Simulation summary

NbTi3O8 [C2/m]; DFT-PBEsol; mean nearest-neighbour (NN) distance of titanium for a coordination number of 6: 1.974 Å
HfZrTiSiO8 [P2]; DFT-PBEsol; mean nearest-neighbour (NN) distance of titanium for a coordination number of 6: 1.974 Å; mean nearest-neighbour (NN) distance of silicon for a coordination number of 6: 1.821 Å
monoclinic Hf₃Zr₂TiN₆ [P2/m]; DFT-PBEsol; mean nearest-neighbour (NN) distance of titanium for a coordination number of 6: 2.220 Å; mean nearest-neighbour (NN) distance of zirconium for a coordination number of 6: 2.256 Å